Calculated properties

r2SCAN+rVV10 run on Ba₃ZrRu₂O₉ (space group P6₃/mmc, No. 194) finished: DOS within ~0.4 eV of E_F = 0.461 states/eV per atom
TASK run on TaSi2 (space group P3112) (remark: doubtful: the average over energy may be far from the value at the Fermi level itself, and can even change the other way) finished: DOS within ~0.4 eV of E_F = 0.266 states/eV per atom